Simulation summary

formula  space group  case  functional  remark  me* [m_0]
CdTeMoO6  P-421m  sheet, 1 layer  rev-vdW-DF2  -  1.09
monoclinic ordered Mg₀.₂₅Cd₀.₂₅Zn₀.₅Se₀.₂₅Te₀.₇₅  Pm  -  WC  -  0.10
orthorhombic ordered AlP₀.₂As₀.₈  Imm2  -  PBE  doubtful  0.33
monoclinic Ga₂InY₃N₆  Cm  -  PBEsol  -  0.17
trigonal Ga₉InAl₂Se₃S₉  P31m  -  PBE+D3(BJ)  doubtful  0.20
rhombohedral ordered In₂Si₀.₅Ge₁.₅O₇  R-3m  -  PBE+D3(BJ)  -  0.19
monoclinic ordered WS₀.₂₅Se₁.₇₅  Cm  free-standing 2D crystal, 2 layers  rev-vdW-DF2  -  0.64
Mg2ZnCd3O6  Cm  -  r²SCAN  -  0.21
SrPbZrTiO6  Pmm2  -  r²SCAN  doubtful  0.81
monoclinic ordered WSe₁.₅S₀.₅  Cm  -  r²SCAN+D3(BJ)  doubtful  0.55
Al4TaNb3O16  Immm  -  PBE  -  0.91
AlInI6O18  P3  -  PBE  doubtful  1.86
rhombohedral ordered Sn₀.₂₅Si₀.₇₅C  R3m  -  r²SCAN  -  0.31
WMoSe3Te  C2/m  -  PBE+D3(BJ)  -  0.50
Hf3ZrO8  P1  -  PBE  -  1.54
orthorhombic ordered Sc₀.₅Al₀.₂₅In₀.₂₅N  Pmmm  -  LDA  -  0.26
rhombohedral BiCsF₆  R-3  -  PBEsol+D3(BJ)  -  1.15
Cd8Zn4Se3S5Te4  P1  -  PBE+D3  -  0.10
trigonal ordered SnSe₁.₇₅S₀.₂₅  P3m1  -  r²SCAN+D3(BJ)  -  0.60
monoclinic PtSn₂ZrSe₈  P2/m  -  LAK  doubtful  0.50
orthorhombic PbBr₂  Pnma  -  rev-vdW-DF2  -  0.41
SiGe3C2O4  C2  -  PBE+D3(BJ)  -  0.39
rhombohedral BiSbSTe₂  R3m  free-standing 2D crystal, 1 layer  LDA+SOC  -  0.08
tetragonal PbZrBa₂O₆  P4/mmm  -  r²SCAN  -  0.22
tetragonal Ca₂Cs₅As₃  I4/mmm  -  RPBE  -  0.24
monoclinic ordered Sn₀.₅Ge₀.₅Se₀.₅Te₀.₂₅S₀.₂₅  Pm  -  rVV10  -  0.29
monoclinic ordered Sc₀.₆In₀.₄N  C2/m  -  LDA  -  0.47
InGaSeTe  R3m  sheet, 2 layers  PBE+D3(BJ)  -  0.12
monoclinic Al₂Ga₂GeO₈  C2/m  -  LDA  -  0.34
tetragonal PbF₄  I4/mmm  free-standing 2D crystal, 2 layers  r²SCAN+D3(BJ)  -  0.84
As4S3Se3  Cm  sheet, 1 layer  LDA  -  0.14
beta-quartz GeO2  P6222  -  rSCAN  -  0.39